Relaxed structures from a DFT study of SiH3 adsorbed on Si-terminated tetragonal MoSi2(112) precovered with 3.6 (Cp) per nm²

They can include metastable forms and reference structures, such as a clean host or a free molecule. Learned potentials proposed many of the starting structures, and made any amorphous part.

A slab (C30H33Mo32Si81), relaxed in rev-vdW-DF2 with the first 64 atoms held:
176
Lattice="12.8556 0 0 -0.0108 12.8556 0 0 0 27.5" pbc="T T F"
Si 0.033 0.033 6
Si 6.461 0.033 6
Si 3.244 3.247 6
Si 9.672 3.247 6
Si 0.028 6.461 6
Si 6.456 6.461 6
Si 3.239 9.675 6
Si 9.667 9.675 6
Si 4.03 0.817 6.673
Si 10.458 0.817 6.673
Si 0.814 4.031 6.673
Si 7.242 4.031 6.673
Si 4.025 7.245 6.673
Si 10.453 7.245 6.673
Si 0.808 10.459 6.673
Si 7.236 10.459 6.673
Mo 1.63 1.631 7.321
Mo 8.058 1.631 7.321
Mo 4.841 4.845 7.321
Mo 11.269 4.845 7.321
Mo 1.624 8.059 7.321
Mo 8.052 8.059 7.321
Mo 4.836 11.273 7.321
Mo 11.263 11.273 7.321
Si 5.657 2.445 7.968
Si 12.085 2.445 7.968
Si 2.44 5.659 7.968
Si 8.868 5.659 7.968
Si 5.652 8.873 7.968
Si 12.079 8.873 7.968
Si 2.435 12.087 7.968
Si 8.863 12.087 7.968
Si 0.015 0.015 8.641
Si 6.443 0.015 8.641
Si 3.226 3.229 8.641
Si 9.654 3.229 8.641
Si 0.01 6.443 8.641
Si 6.438 6.443 8.641
Si 3.221 9.657 8.641
Si 9.649 9.657 8.641
Mo 4.042 0.829 9.289
Mo 10.47 0.829 9.289
Mo 0.826 4.043 9.289
Mo 7.253 4.043 9.289
Mo 4.037 7.257 9.289
Mo 10.465 7.257 9.289
Mo 0.82 10.471 9.289
Mo 7.248 10.471 9.289
Si 1.642 1.643 9.937
Si 8.069 1.643 9.937
Si 4.853 4.857 9.937
Si 11.281 4.857 9.937
Si 1.636 8.071 9.937
Si 8.064 8.071 9.937
Si 4.847 11.285 9.937
Si 11.275 11.285 9.937
Si 5.639 2.427 10.609
Si 12.066 2.427 10.609
Si 2.422 5.641 10.609
Si 8.85 5.641 10.609
Si 5.633 8.855 10.609
Si 12.061 8.855 10.609
Si 2.417 12.069 10.609
Si 8.845 12.069 10.609
Mo 0.017 0.015 11.245
Mo 3.222 3.226 11.248
Mo 9.653 3.229 11.246
Mo 0.011 6.437 11.249
Mo 6.448 0.009 11.258
Mo 6.437 6.442 11.253
Mo 3.22 9.657 11.266
Mo 9.648 9.661 11.258
Si 10.452 0.808 11.841
Si 4.02 0.815 11.882
Si 0.814 4.016 11.864
Si 7.237 4.029 11.861
Si 4.022 7.24 11.871
Si 10.448 7.24 11.867
Si 0.808 10.455 11.866
Si 7.233 10.456 11.867
Si 8.048 1.643 12.748
Si 11.278 11.266 12.745
Si 1.637 1.644 12.778
Si 4.845 4.849 12.762
Si 11.271 4.849 12.757
Si 1.633 8.059 12.751
Si 8.057 8.063 12.763
Si 4.836 11.269 12.761
Mo 5.63 2.423 13.118
Mo 12.037 2.409 13.138
Mo 2.412 5.627 13.133
Mo 8.843 5.636 13.132
Mo 5.63 8.845 13.137
Mo 12.059 8.835 13.127
Mo 2.408 12.057 13.148
Mo 8.83 12.051 13.17
Si 0.058 0.027 13.844
Si 3.261 3.253 13.84
Si 9.646 3.275 13.845
Si 0.05 6.466 13.829
Si 6.472 6.466 13.841
Si 9.691 9.642 13.846
Si 6.457 0.036 13.856
Si 3.249 9.67 13.875
Si 10.42 0.79 14.291
Si 4.032 0.756 14.493
Si 0.727 4.021 14.461
Si 7.196 4.008 14.453
Si 10.505 7.124 14.48
Si 4.012 7.187 14.467
Si 0.762 10.419 14.454
Si 7.249 10.364 14.474
H 1.134 2.501 16.152
H 11.162 10.821 16.164
H 7.579 1.588 16.306
C 0.752 3.528 16.342
C 7.1 3.823 16.394
H 10.218 5.787 16.439
C 10.592 6.826 16.408
C 4.037 6.952 16.41
C 7.243 10.379 16.426
C 0.546 10.528 16.394
H 6.008 3.779 16.549
H 4.083 5.849 16.456
H 11.413 2.968 16.622
H 7.029 9.322 16.644
C 12.097 11.21 16.555
C 7.828 2.566 16.714
H 12.791 6.356 16.735
H 1.796 7.27 16.669
H 0.574 9.466 16.681
H 5.133 11.177 16.712
Si 3.994 1.177 16.823
H 9.461 10.433 16.88
C 6.194 11.308 16.915
C 12.297 3.441 17.047
C 11.936 6.967 17.014
H 6.186 7.412 16.975
C 2.801 7.556 16.97
H 8.688 7.933 17.001
C 8.496 10.907 17.006
C 1.512 11.43 17.048
H 2.78 1.978 17.124
H 2.674 4.481 17.109
C 5.133 7.635 17.13
H 2.574 11.217 17.137
H 5.158 2.015 17.228
C 7.792 4.857 17.191
H 7.503 5.903 17.223
C 9.751 7.779 17.176
C 12.298 12.403 17.193
C 1.627 4.257 17.293
H 11.546 0.293 17.421
C 0.849 12.536 17.506
C 8.849 2.863 17.572
C 8.218 12.031 17.722
C 6.791 12.275 17.675
H 3.949 12.841 17.721
C 8.82 4.28 17.874
C 3.155 8.506 17.882
H 1.298 0.531 18.024
H 9.575 2.154 17.971
C 11.883 7.895 18.009
C 4.601 8.552 17.986
C 10.528 8.407 18.103
H 6.305 0.241 18.185
C 12.421 4.026 18.268
H 8.94 12.646 18.259
C 0.919 4.538 18.419
H 2.472 9.14 18.446
H 9.512 4.801 18.535
H 5.16 9.226 18.635
H 12.711 8.199 18.651
H 10.198 9.173 18.805
H 11.641 4.116 19.023
H 1.292 5.071 19.294

A slab (C30H33Mo32Si81), relaxed in rev-vdW-DF2 with the first 64 atoms held:
176
Lattice="12.8556 0 0 -0.0108 12.8556 0 0 0 27.5" pbc="T T F"
Si 0.033 0.033 6
Si 6.461 0.033 6
Si 3.244 3.247 6
Si 9.672 3.247 6
Si 0.028 6.461 6
Si 6.456 6.461 6
Si 3.239 9.675 6
Si 9.667 9.675 6
Si 4.03 0.817 6.673
Si 10.458 0.817 6.673
Si 0.814 4.031 6.673
Si 7.242 4.031 6.673
Si 4.025 7.245 6.673
Si 10.453 7.245 6.673
Si 0.808 10.459 6.673
Si 7.236 10.459 6.673
Mo 1.63 1.631 7.321
Mo 8.058 1.631 7.321
Mo 4.841 4.845 7.321
Mo 11.269 4.845 7.321
Mo 1.624 8.059 7.321
Mo 8.052 8.059 7.321
Mo 4.836 11.273 7.321
Mo 11.263 11.273 7.321
Si 5.657 2.445 7.968
Si 12.085 2.445 7.968
Si 2.44 5.659 7.968
Si 8.868 5.659 7.968
Si 5.652 8.873 7.968
Si 12.079 8.873 7.968
Si 2.435 12.087 7.968
Si 8.863 12.087 7.968
Si 0.015 0.015 8.641
Si 6.443 0.015 8.641
Si 3.226 3.229 8.641
Si 9.654 3.229 8.641
Si 0.01 6.443 8.641
Si 6.438 6.443 8.641
Si 3.221 9.657 8.641
Si 9.649 9.657 8.641
Mo 4.042 0.829 9.289
Mo 10.47 0.829 9.289
Mo 0.826 4.043 9.289
Mo 7.253 4.043 9.289
Mo 4.037 7.257 9.289
Mo 10.465 7.257 9.289
Mo 0.82 10.471 9.289
Mo 7.248 10.471 9.289
Si 1.642 1.643 9.937
Si 8.069 1.643 9.937
Si 4.853 4.857 9.937
Si 11.281 4.857 9.937
Si 1.636 8.071 9.937
Si 8.064 8.071 9.937
Si 4.847 11.285 9.937
Si 11.275 11.285 9.937
Si 5.639 2.427 10.609
Si 12.066 2.427 10.609
Si 2.422 5.641 10.609
Si 8.85 5.641 10.609
Si 5.633 8.855 10.609
Si 12.061 8.855 10.609
Si 2.417 12.069 10.609
Si 8.845 12.069 10.609
Mo 3.249 3.225 11.249
Mo 6.435 6.438 11.246
Mo 0.02 0.011 11.267
Mo 6.44 0.036 11.275
Mo 9.647 3.226 11.259
Mo 0.015 6.439 11.256
Mo 9.651 9.65 11.266
Mo 3.222 9.67 11.26
Si 3.99 0.839 11.847
Si 7.219 4.047 11.821
Si 10.465 0.81 11.866
Si 0.813 4.016 11.861
Si 4.012 7.247 11.861
Si 10.458 7.244 11.867
Si 0.811 10.436 11.873
Si 7.243 10.453 11.871
Si 8.087 1.616 12.701
Si 4.842 4.873 12.735
Si 11.281 4.858 12.737
Si 4.858 11.222 12.695
Si 11.264 11.256 12.733
Si 1.628 1.628 12.789
Si 1.637 8.069 12.81
Si 8.062 8.057 12.757
Mo 12.059 2.418 13.136
Mo 2.421 5.629 13.121
Mo 8.846 5.629 13.114
Mo 5.632 8.839 13.122
Mo 12.053 8.839 13.149
Mo 8.848 12.051 13.138
Mo 2.384 12.035 13.17
Mo 5.611 2.418 13.256
Si 3.211 3.267 13.81
Si 0.064 6.446 13.848
Si 6.482 6.46 13.835
Si -0.001 0.036 13.859
Si 9.759 3.222 13.857
Si 9.703 9.646 13.879
Si 3.261 9.65 13.868
Si 6.574 12.833 13.891
Si 4.239 0.374 14.256
Si 7.456 3.853 14.272
Si 10.425 0.739 14.482
Si 0.839 3.946 14.466
Si 4.09 7.13 14.455
Si 10.495 7.079 14.475
Si 7.333 10.257 14.47
Si 0.662 10.499 14.492
Si 5.598 3.066 15.67
H 7.126 3.866 15.91
H 1.581 1.513 16.215
H 4.919 4.259 16.247
H 7.949 1.255 16.307
H 10.883 5.57 16.269
H 4.886 10.722 16.303
C 10.181 0.845 16.428
C 0.857 3.678 16.401
H 3.739 5.814 16.417
C 10.491 6.602 16.382
C 4.005 6.884 16.388
C 7.098 10.185 16.405
C 0.792 10.472 16.43
H 8.274 6.104 16.514
H 6.999 9.093 16.534
H 12.638 3.495 16.56
H 1.91 7.705 16.592
H 1.138 9.432 16.565
C 8.922 1.593 16.66
C 1.721 2.497 16.663
C 5.865 10.952 16.722
H 10.135 12.63 16.685
H 5.852 2.116 16.804
H 2.767 11.543 16.823
C 9.113 6.65 16.941
C 2.94 7.75 16.94
H 11.436 10.153 16.864
C 11.209 1.639 17.129
H 6.179 6.759 17.057
C 12.338 10.715 17.095
C 1.712 11.446 17.072
H 12.256 1.355 17.185
C 5.205 7.23 17.183
H 12.345 7.661 17.178
C 8.145 10.813 17.24
C 1.421 4.741 17.258
H 1 5.739 17.348
C 11.28 7.465 17.289
H 9.176 10.465 17.281
C 9.205 2.719 17.382
C 2.691 2.859 17.556
C 6.182 11.94 17.61
C 10.623 2.747 17.674
H 8.493 3.479 17.704
H 3.474 2.207 17.946
C 2.501 4.247 17.93
C 3.469 8.538 17.921
C 7.593 11.845 17.94
C 9.105 7.481 18.019
C 12.494 11.696 18.024
C 1.02 12.155 18.005
H 5.492 12.678 18.02
C 4.873 8.205 18.077
H 11.124 3.53 18.245
C 10.45 7.989 18.235
H 2.938 9.296 18.496
H 1.432 0.092 18.637
H 3.126 4.8 18.632
H 8.238 7.741 18.626
H 8.116 12.509 18.627
H 11.718 12.094 18.677
H 5.546 8.685 18.788
H 10.737 8.69 19.018

A slab (C30H33Mo32Si81), relaxed in rev-vdW-DF2 with the first 64 atoms held:
176
Lattice="12.8556 0 0 -0.0108 12.8556 0 0 0 27.5" pbc="T T F"
Si 0.033 0.033 6
Si 6.461 0.033 6
Si 3.244 3.247 6
Si 9.672 3.247 6
Si 0.028 6.461 6
Si 6.456 6.461 6
Si 3.239 9.675 6
Si 9.667 9.675 6
Si 4.03 0.817 6.673
Si 10.458 0.817 6.673
Si 0.814 4.031 6.673
Si 7.242 4.031 6.673
Si 4.025 7.245 6.673
Si 10.453 7.245 6.673
Si 0.808 10.459 6.673
Si 7.236 10.459 6.673
Mo 1.63 1.631 7.321
Mo 8.058 1.631 7.321
Mo 4.841 4.845 7.321
Mo 11.269 4.845 7.321
Mo 1.624 8.059 7.321
Mo 8.052 8.059 7.321
Mo 4.836 11.273 7.321
Mo 11.263 11.273 7.321
Si 5.657 2.445 7.968
Si 12.085 2.445 7.968
Si 2.44 5.659 7.968
Si 8.868 5.659 7.968
Si 5.652 8.873 7.968
Si 12.079 8.873 7.968
Si 2.435 12.087 7.968
Si 8.863 12.087 7.968
Si 0.015 0.015 8.641
Si 6.443 0.015 8.641
Si 3.226 3.229 8.641
Si 9.654 3.229 8.641
Si 0.01 6.443 8.641
Si 6.438 6.443 8.641
Si 3.221 9.657 8.641
Si 9.649 9.657 8.641
Mo 4.042 0.829 9.289
Mo 10.47 0.829 9.289
Mo 0.826 4.043 9.289
Mo 7.253 4.043 9.289
Mo 4.037 7.257 9.289
Mo 10.465 7.257 9.289
Mo 0.82 10.471 9.289
Mo 7.248 10.471 9.289
Si 1.642 1.643 9.937
Si 8.069 1.643 9.937
Si 4.853 4.857 9.937
Si 11.281 4.857 9.937
Si 1.636 8.071 9.937
Si 8.064 8.071 9.937
Si 4.847 11.285 9.937
Si 11.275 11.285 9.937
Si 5.639 2.427 10.609
Si 12.066 2.427 10.609
Si 2.422 5.641 10.609
Si 8.85 5.641 10.609
Si 5.633 8.855 10.609
Si 12.061 8.855 10.609
Si 2.417 12.069 10.609
Si 8.845 12.069 10.609
Mo 3.224 3.232 11.235
Mo 0.009 6.445 11.241
Mo 3.219 9.652 11.247
Mo 0.009 0.019 11.256
Mo 6.442 0.015 11.258
Mo 9.657 3.227 11.258
Mo 6.434 6.442 11.258
Mo 9.649 9.657 11.265
Si 0.81 4.022 11.842
Si 4.032 0.805 11.866
Si 10.457 0.812 11.867
Si 7.229 4.03 11.867
Si 4.015 7.243 11.863
Si 10.447 7.245 11.866
Si 0.806 10.448 11.878
Si 7.232 10.457 11.873
Si 1.642 1.626 12.748
Si 11.26 4.863 12.738
Si 8.052 1.629 12.752
Si 4.854 4.854 12.759
Si 1.635 8.068 12.766
Si 8.049 8.068 12.766
Si 4.839 11.28 12.782
Si 11.26 11.276 12.759
Mo 5.624 2.418 13.128
Mo 2.402 5.618 13.14
Mo 8.835 5.636 13.132
Mo 5.622 8.847 13.13
Mo 12.051 8.847 13.141
Mo 2.406 12.056 13.116
Mo 8.838 12.067 13.143
Mo 12.049 2.413 13.171
Si 3.259 3.27 13.811
Si 9.647 3.255 13.838
Si 0.013 6.5 13.833
Si 3.243 9.691 13.836
Si 0.034 0.033 13.86
Si 6.441 0.066 13.862
Si 6.463 6.471 13.855
Si 9.662 9.69 13.876
Si 0.712 4.068 14.295
Si 10.373 0.814 14.48
Si 3.809 0.931 14.471
Si 7.203 3.983 14.466
Si 4.006 7.19 14.458
Si 10.421 7.205 14.463
Si 0.742 10.462 14.476
Si 7.145 10.492 14.463
H 10.641 4.715 16.119
H 2.38 0.388 16.313
H 2.519 7.292 16.294
C 10.506 0.82 16.444
C 3.361 0.888 16.385
C 6.945 3.988 16.387
H 5.845 4.105 16.407
C 10.566 6.958 16.401
C 3.613 7.151 16.367
C 7.017 10.405 16.412
C 11.124 5.592 16.537
H 5.925 10.311 16.527
H 7.533 8.201 16.568
H 11.287 11.554 16.622
H 9.462 0.638 16.735
H 7.041 1.737 16.661
H 3.627 4.892 16.663
H 9.523 7.072 16.729
H 2.595 2.993 16.775
Si 1.209 10.258 16.786
C 11.467 12.614 16.787
C 11.135 2.062 16.925
H 10.655 3.032 16.889
C 7.763 9.215 16.89
C 7.395 2.709 16.995
C 3.976 5.861 17.01
H 7.521 6.097 17
H 1.74 8.891 16.974
H 4.215 9.244 17.018
H 4.653 11.964 16.956
C 3.298 2.209 17.054
C 11.553 7.82 17.081
C 7.626 11.537 17.147
H 7.29 12.567 17.054
C 4.381 0.138 17.159
C 7.655 5.03 17.163
C 12.319 5.661 17.195
C 4.302 8.173 17.186
H 11.444 8.895 17.192
H 2.283 11.204 17.213
C 12.581 0.349 17.351
C 12.37 1.774 17.428
H 0.124 4.824 17.424
C 12.581 7.043 17.54
H 0.063 10.409 17.731
H 0.603 12.701 17.727
H 0.23 2.483 17.843
C 8.713 9.622 17.781
C 8.628 11.062 17.939
C 8.261 2.987 18.009
C 4.882 0.95 18.131
C 4.208 2.235 18.069
C 8.428 4.429 18.11
C 4.798 6.118 18.066
H 0.603 7.39 18.081
C 5.009 7.551 18.169
H 9.418 8.981 18.307
H 8.766 2.26 18.644
H 9.275 11.654 18.586
H 4.401 3.072 18.738
H 5.253 5.378 18.723
H 5.662 0.69 18.846
H 9.08 4.933 18.823
H 5.638 8.039 18.914

A slab (C30H33Mo32Si81), relaxed in rev-vdW-DF2 with the first 64 atoms held:
176
Lattice="12.8556 0 0 -0.0108 12.8556 0 0 0 27.5" pbc="T T F"
Si 0.033 0.033 6
Si 6.461 0.033 6
Si 3.244 3.247 6
Si 9.672 3.247 6
Si 0.028 6.461 6
Si 6.456 6.461 6
Si 3.239 9.675 6
Si 9.667 9.675 6
Si 4.03 0.817 6.673
Si 10.458 0.817 6.673
Si 0.814 4.031 6.673
Si 7.242 4.031 6.673
Si 4.025 7.245 6.673
Si 10.453 7.245 6.673
Si 0.808 10.459 6.673
Si 7.236 10.459 6.673
Mo 1.63 1.631 7.321
Mo 8.058 1.631 7.321
Mo 4.841 4.845 7.321
Mo 11.269 4.845 7.321
Mo 1.624 8.059 7.321
Mo 8.052 8.059 7.321
Mo 4.836 11.273 7.321
Mo 11.263 11.273 7.321
Si 5.657 2.445 7.968
Si 12.085 2.445 7.968
Si 2.44 5.659 7.968
Si 8.868 5.659 7.968
Si 5.652 8.873 7.968
Si 12.079 8.873 7.968
Si 2.435 12.087 7.968
Si 8.863 12.087 7.968
Si 0.015 0.015 8.641
Si 6.443 0.015 8.641
Si 3.226 3.229 8.641
Si 9.654 3.229 8.641
Si 0.01 6.443 8.641
Si 6.438 6.443 8.641
Si 3.221 9.657 8.641
Si 9.649 9.657 8.641
Mo 4.042 0.829 9.289
Mo 10.47 0.829 9.289
Mo 0.826 4.043 9.289
Mo 7.253 4.043 9.289
Mo 4.037 7.257 9.289
Mo 10.465 7.257 9.289
Mo 0.82 10.471 9.289
Mo 7.248 10.471 9.289
Si 1.642 1.643 9.937
Si 8.069 1.643 9.937
Si 4.853 4.857 9.937
Si 11.281 4.857 9.937
Si 1.636 8.071 9.937
Si 8.064 8.071 9.937
Si 4.847 11.285 9.937
Si 11.275 11.285 9.937
Si 5.639 2.427 10.609
Si 12.066 2.427 10.609
Si 2.422 5.641 10.609
Si 8.85 5.641 10.609
Si 5.633 8.855 10.609
Si 12.061 8.855 10.609
Si 2.417 12.069 10.609
Si 8.845 12.069 10.609
Mo 9.649 3.25 11.243
Mo 0.012 0.014 11.255
Mo 6.443 0.02 11.257
Mo 3.23 3.231 11.258
Mo 0.006 6.442 11.258
Mo 6.452 6.442 11.283
Mo 3.227 9.656 11.261
Mo 9.645 9.652 11.251
Si 7.24 10.452 11.842
Si 4.018 0.813 11.866
Si 10.45 0.808 11.862
Si 0.804 4.033 11.864
Si 7.263 4.004 11.865
Si 10.462 7.233 11.89
Si 4.016 7.255 11.868
Si 0.795 10.467 11.865
Si 4.794 4.846 12.645
Si 1.619 8.064 12.745
Si 8.054 8.055 12.721
Si 4.819 11.292 12.718
Si 1.634 1.635 12.768
Si 8.051 1.63 12.769
Si 11.295 4.849 12.775
Si 11.281 11.28 12.771
Mo 5.604 2.413 13.14
Mo 12.063 2.416 13.11
Mo 2.419 5.639 13.141
Mo 12.059 8.851 13.114
Mo 2.409 12.062 13.139
Mo 5.615 8.846 13.172
Mo 8.828 12.058 13.151
Mo 8.843 5.609 13.266
Si 9.703 3.193 13.777
Si 3.224 9.692 13.847
Si 9.673 9.715 13.822
Si 0.041 0.047 13.853
Si 6.424 0.08 13.864
Si 3.23 3.271 13.857
Si 0.028 6.488 13.861
Si 6.407 6.521 13.877
Si 7.092 10.535 14.286
Si 6.844 4.198 14.361
Si 3.951 0.814 14.472
Si 10.382 0.824 14.488
Si 0.766 3.996 14.452
Si 3.89 7.272 14.489
Si 10.264 7.414 14.52
Si 0.807 10.371 14.468
Si 8.822 5.117 15.722
H 7.404 4.157 15.931
H 11.214 8.588 16.308
C 3.957 0.958 16.408
H 7.921 1.153 16.422
C 0.44 3.986 16.379
H 12.223 4.262 16.355
C 3.961 7.356 16.433
C 10.453 7.794 16.443
C 0.556 10.373 16.399
H 12.33 10.622 16.398
C 10.191 0.986 16.462
H 9.672 4.115 16.455
H 2.873 1.034 16.603
C 8.796 0.566 16.697
H 0.181 1.743 16.653
H 10.483 2.019 16.693
H 4.488 3.149 16.692
H 8.278 6.098 16.7
H 2.886 7.373 16.674
H 0.416 8.114 16.717
H 4.419 9.561 16.732
H 4.402 5.16 16.829
H 8.651 9.154 16.787
C 4.712 2.115 16.944
C 4.705 8.532 16.934
H 4.265 11.611 16.887
C 0.668 2.652 16.996
H 1.371 5.971 16.996
C 4.707 6.193 16.976
C 0.837 9.062 17.047
H 1.398 12.406 16.988
C 4.593 12.635 17.044
C 10.999 12.745 17.009
H 12.08 12.764 17.089
C 1.293 4.901 17.175
H 11.867 6.155 17.179
C 9.297 8.373 17.185
C 1.355 11.338 17.193
C 8.801 12.151 17.213
C 10.983 6.756 17.369
H 7.927 11.535 17.419
C 10.168 11.737 17.418
C 5.78 6.652 17.684
C 5.778 8.105 17.655
C 5.68 1.665 17.789
H 10.474 10.783 17.848
C 5.608 0.215 17.854
C 1.562 2.784 18.014
C 1.959 4.178 18.118
H 6.518 8.744 18.132
C 1.684 9.258 18.093
H 6.519 6.039 18.196
C 2.012 10.67 18.18
H 6.399 2.279 18.332
C 9.224 7.787 18.414
C 10.263 6.785 18.526
H 6.244 12.447 18.469
H 1.939 1.984 18.651
H 2.685 4.569 18.831
H 2.075 8.488 18.758
H 2.688 11.111 18.912
H 8.498 8.016 19.193
H 10.439 6.159 19.401

A slab (C30H30Mo32Si80), relaxed in rev-vdW-DF2 with the first 64 atoms held:
172
Lattice="12.8556 0 0 -0.0108 12.8556 0 0 0 27.5" pbc="T T F"
Si 0.033 0.033 6
Si 6.461 0.033 6
Si 3.244 3.247 6
Si 9.672 3.247 6
Si 0.028 6.461 6
Si 6.456 6.461 6
Si 3.239 9.675 6
Si 9.667 9.675 6
Si 4.03 0.817 6.673
Si 10.458 0.817 6.673
Si 0.814 4.031 6.673
Si 7.242 4.031 6.673
Si 4.025 7.245 6.673
Si 10.453 7.245 6.673
Si 0.808 10.459 6.673
Si 7.236 10.459 6.673
Mo 1.63 1.631 7.321
Mo 8.058 1.631 7.321
Mo 4.841 4.845 7.321
Mo 11.269 4.845 7.321
Mo 1.624 8.059 7.321
Mo 8.052 8.059 7.321
Mo 4.836 11.273 7.321
Mo 11.263 11.273 7.321
Si 5.657 2.445 7.968
Si 12.085 2.445 7.968
Si 2.44 5.659 7.968
Si 8.868 5.659 7.968
Si 5.652 8.873 7.968
Si 12.079 8.873 7.968
Si 2.435 12.087 7.968
Si 8.863 12.087 7.968
Si 0.015 0.015 8.641
Si 6.443 0.015 8.641
Si 3.226 3.229 8.641
Si 9.654 3.229 8.641
Si 0.01 6.443 8.641
Si 6.438 6.443 8.641
Si 3.221 9.657 8.641
Si 9.649 9.657 8.641
Mo 4.042 0.829 9.289
Mo 10.47 0.829 9.289
Mo 0.826 4.043 9.289
Mo 7.253 4.043 9.289
Mo 4.037 7.257 9.289
Mo 10.465 7.257 9.289
Mo 0.82 10.471 9.289
Mo 7.248 10.471 9.289
Si 1.642 1.643 9.937
Si 8.069 1.643 9.937
Si 4.853 4.857 9.937
Si 11.281 4.857 9.937
Si 1.636 8.071 9.937
Si 8.064 8.071 9.937
Si 4.847 11.285 9.937
Si 11.275 11.285 9.937
Si 5.639 2.427 10.609
Si 12.066 2.427 10.609
Si 2.422 5.641 10.609
Si 8.85 5.641 10.609
Si 5.633 8.855 10.609
Si 12.061 8.855 10.609
Si 2.417 12.069 10.609
Si 8.845 12.069 10.609
Mo 3.236 3.224 11.248
Mo 9.655 3.233 11.237
Mo 6.439 6.441 11.236
Mo 0.018 0.015 11.265
Mo 6.443 0.024 11.25
Mo 0.011 6.436 11.254
Mo 3.218 9.665 11.262
Mo 9.648 9.655 11.263
Si 4.021 0.817 11.841
Si 7.237 4.025 11.836
Si 10.459 0.807 11.867
Si 0.805 4.027 11.868
Si 4.011 7.245 11.864
Si 10.446 7.244 11.865
Si 0.806 10.45 11.868
Si 7.236 10.454 11.864
Si 8.074 1.632 12.732
Si 4.838 4.863 12.734
Si 1.626 1.636 12.76
Si 11.28 4.853 12.752
Si 1.627 8.068 12.786
Si 8.065 8.067 12.76
Si 4.852 11.261 12.757
Si 11.259 11.267 12.776
Mo 12.05 2.419 13.14
Mo 2.419 5.627 13.133
Mo 8.829 5.62 13.143
Mo 5.63 8.842 13.118
Mo 12.051 8.839 13.13
Mo 8.833 12.061 13.135
Mo 5.621 2.403 13.189
Mo 2.399 12.053 13.179
Si 3.259 3.252 13.837
Si 9.694 3.257 13.82
Si 0.079 6.44 13.846
Si 6.461 6.491 13.809
Si 6.493 12.842 13.848
Si 12.844 0.042 13.864
Si 3.255 9.647 13.861
Si 9.686 9.663 13.874
Si 4.067 0.67 14.3
Si 7.219 4.013 14.291
Si 10.267 0.888 14.484
Si 0.903 3.845 14.474
Si 4.102 7.114 14.472
Si 10.563 7.06 14.456
Si 0.717 10.445 14.471
Si 7.253 10.366 14.457
H 1.161 1.365 16.213
H 7.73 1.435 16.199
H 4.766 10.823 16.207
H 10.358 5.555 16.293
C 9.97 1.052 16.432
C 0.937 3.635 16.439
H 3.726 5.814 16.416
C 10.494 6.65 16.371
C 4.172 6.823 16.405
C 0.642 10.299 16.412
C 6.982 10.327 16.388
H 0.658 9.2 16.524
C 8.692 1.797 16.558
C 1.562 2.298 16.607
H 6.897 9.239 16.559
H 11.241 10.562 16.562
H 12.723 3.725 16.679
H 8.32 7.269 16.685
C 5.726 11.078 16.651
H 9.934 12.853 16.744
H 6.321 6.187 16.805
H 2.337 8.071 16.932
C 12.223 10.895 16.895
H 12.688 6.715 16.971
C 9.355 7.36 17.011
C 10.961 1.918 17.098
C 1.85 4.552 17.142
C 5.501 6.859 17.059
C 3.38 7.839 17.141
H 2.76 10.832 17.062
H 12.006 1.654 17.225
C 8.939 2.991 17.182
C 11.675 7.067 17.16
C 1.695 11.024 17.164
C 7.997 11.016 17.215
C 2.749 2.452 17.269
H 1.672 5.617 17.27
H 9.037 10.704 17.279
H 8.201 3.764 17.402
H 3.455 1.653 17.499
C 10.346 3.066 17.515
C 6.001 12.105 17.509
C 2.925 3.846 17.609
C 12.514 11.858 17.814
C 7.405 12.057 17.868
H 5.287 12.844 17.873
H 10.82 3.901 18.033
C 5.484 7.799 18.046
C 9.839 8.126 18.031
C 1.101 11.944 17.974
C 11.276 7.943 18.125
C 4.173 8.421 18.086
H 3.777 4.256 18.151
H 11.793 12.466 18.358
H 7.899 12.761 18.537
H 1.611 12.645 18.634
H 6.312 8.05 18.71
H 9.251 8.776 18.678
H 11.922 8.446 18.844
H 3.881 9.219 18.767
